Computed values

We ran DFT (PBEsol) on a neutral Siᵢ center in orthorhombic GeSi₃ (space group No. 38) (biaxially strained by +0.75% in the (11-20) plane, cell of 32 atoms) and found that its calculated occupied-unoccupied gap is 0.000 eV.

We ran PBEsol0 on a neutral V_O center (site 3 of 3) in rhombohedral magnesium zinc oxide Mg₄ZnO₅ (space group No. 166) (40 atoms/cell) and found that its calculated occupied-unoccupied gap is 2.738 eV.

We ran HSE06 hybrid DFT on a neutral V_Se center (site 1 of 3) in a sheet of Sb₄SSe₅ (20 atoms/cell) and found that its calculated occupied-unoccupied gap is 0.072 eV, its net spin magnetisation per cell is 0.000 Bohr magnetons and its maximum local spin moment is 0.000 Bohr magnetons.

When a C_N center (next to 3 Al and 1 Ga) in monoclinic indium gallium aluminum nitride InGaAl₂N₄ (space group No. 6) (25% C-doped) is calculated with r2SCAN+D4, the calculated occupied-unoccupied gap is 0.000 eV.

When As substituting for Te (site 4 of 5) in Ge2BiSbTe5 (space group Cm) (1 in 20) is calculated with DFT-LDA, the calculated occupied-unoccupied gap is 0.000 eV.

When Si substituting for Ga (site 2 of 2) in In3Ga2Al3N8 (space group P3m1) (1 in 6) is calculated with optB86b-vdW, the calculated occupied-unoccupied gap is 0.000 eV.

We ran DFT-LDA on hexagonal RbPb₂PBr₂ (space group No. 187) and found that its calculated occupied-unoccupied gap is 0.176 eV and its calculated largest energy gap near the Fermi level is 0.215 eV.

We ran HSE06 hybrid DFT on Nb substituting for Hf (next to 1 S and 5 Se) in a sheet of Hf2ZrS2Se4 (1 in 6) and found that its calculated occupied-unoccupied gap is 0.743 eV.